Simulation summary

ωB97M-V/SMD//B3LYP-D4 with no outer waters run on the aqueous equilibrium [Zn(NH2OH)(H2O)5]²⁺ + NH2OH ⇌ [Zn(NH2OH)2(H2O)4]²⁺ + H2O, ligand, in any protonation state: hydroxylamine (remark: this method missed its lab check; the method's mean absolute error on like measurements is 8.1 log units; a structure keeps a stray imaginary mode) finished: log10 of the binding constant at 25 °C = 1.7, standard Gibbs energy of reaction at 25 °C = -9.5 kJ/mol